Simulation summary

When a freestanding sheet of LaOBiSe₂ is calculated with DFT (PBE), the ⟨dNN⟩ is 2.616 Å, the height difference Δz between the highest and lowest atoms is 12.13 Å, the unit-cell edge length a is 4.125 Å and the mean Se NN distance is 2.816 Å.
When the (010) facet of orthorhombic RhCoAs [Pnma] (3.8 Å slab) is calculated with DFT (PBE), the ⟨dNN⟩ is 2.421 Å, the geometric slab thickness excluding atomic radii is 2.418 Å and the minimum atomic pair distance r_min is 2.384 Å.
When the (10-10) surface of MgCdZnTe3 [P63mc] (3.9 Å film) is calculated with DFT (PBEsol), the ⟨dNN⟩ is 2.658 Å, the geometric slab thickness excluding atomic radii is 2.120 Å and the minimum atomic pair distance r_min is 2.568 Å.
When a sheet of InS [P63/mmc] (1 layer) is calculated with r2SCAN+D3(BJ), the ⟨dNN⟩ is 2.522 Å, the height difference Δz between the highest and lowest atoms is 5.147 Å and the unit-cell edge length a is 3.862 Å.